Within mTASK, PbTeWO6 (P3, No. 143) is found to have a CBM effective mass of 1.15 m0.

Within HSE06, ilmenite-type CaSnO3 (ε_biax = -1.5% in the (0001) plane) is found to have a CBM effective mass of 0.38 m0.

C20H12F2N4O4 (C2/c) was studied in HSE06+D3(BJ) (remark: doubtful), where its CBM effective mass equals 7.93 m0.

W2MoSe6 (P-6m2, No. 187) (under an applied pressure of 2 GPa) was studied in HSE06+D3, where its CBM effective mass equals 0.48 m0.

SrPbW2S8 (I-4) was studied in r2SCAN (remark: doubtful), where its CBM effective mass equals 1.60 m0.

Within LDA, C9H4Cl3IO (P-1) is found to have a CBM effective mass of 3.02 m0.

Sc2LiAgS4 (Ima2, No. 46) was studied in MS2, where its CBM effective mass equals 0.72 m0.

Within r2SCAN+D3(BJ), C6H6AlIO2 (P-1, No. 2) (under an applied pressure of 2 GPa) (remark: doubtful) is found to have a CBM effective mass of 2.88 m0.

MgVO3 (Cmcm, No. 63) was studied in PBEsol (remark: doubtful), where its CBM effective mass equals 2.15 m0.

Within HISS, ordered AgZnAl0.5Ga0.5Se3 (P1, No. 1) (uniaxially strained by -1.5% along [010]) is found to have a CBM effective mass of 0.16 m0.

Within r2SCAN+rVV10, C3H6N10O3 (P1) (remark: doubtful) is found to have a CBM effective mass of 6.00 m0.

Within HSE06, NaLiBeGeSe4 (I-4) (+1% uniaxial strain along [001]) is found to have a CBM effective mass of 0.67 m0.